Computed values

When the 96 O atoms in low-density a-InGaZnO4 (ρ = 5.24 g/cm³) (defect-free, quenched sample 1) is calculated with DFT-r2SCAN (remark: not checked against measurements; a learned potential made the glass), the mean initial-state O 1s binding-energy shift (of the 3 bonded to 3 In and 1 Zn, relative to the mean of all) is 0.10 eV, the mean initial-state O 1s binding-energy shift (of the 8 bonded to 1 In and 2 Ga, relative to the mean of all) is 0.05 eV, the mean initial-state O 1s binding-energy shift (of the 4 bonded to 1 In, 2 Ga and 1 Zn, relative to the mean of all) is 0.02 eV, the mean initial-state O 1s binding-energy shift (of the 22 bonded to 1 In, 1 Ga and 1 Zn, relative to the mean of all) is -0.01 eV, the mean initial-state O 1s binding-energy shift (of the 8 bonded to 1 In, 1 Ga and 2 Zn, relative to the mean of all) is 0.28 eV and the mean initial-state O 1s binding-energy shift (of the 3 bonded to 1 In and 2 Zn, relative to the mean of all) is -0.47 eV.